Computed values

formula	space group	case	method	result
Ga4C2SSe	I-4	-	PBE0	calculated Eg (direct) 2.909 eV
ScNi4Pb	Cmmm	-	DFT-LDA	DOS within ~0.2 eV of EF 0.895 states/eV per atom
Pt2AgGa2	P-3m1	-	DFT-LDA	DOS within ~0.2 eV of EF 0.332 states/eV per atom
In3GaSe3S	R3m	at 1 GPa	PET-OMat-S+D3(BJ) (machine-learned potential)	minimum optical phonon frequency ω_min at the Γ point (imaginary modes negative) 20.65 1/cm